At the r2SCAN+rVV10 level, the reaction As-As + H2O → As-OH + H-As of one molecule with one As-As bond in amorphous As2Se3 (at one 2.55 Å bond picked as typical, with the attacked As bonded to 2 Se and 1 As, and the leaving As to 2 Se and 1 As at angles of 101° and 103° to the bond, in the product) (remark: a learned potential made the glass; the attacked bond doesn't fully break) shows a Bader charge on As at the site of attack of 0.99 e, an AIM charge on the departing arsenic atom of 0.59 e, a Bader charge of the oxygen from the molecule of -1.21 e and a Bader charge of the transferred hydrogen of -0.20 e.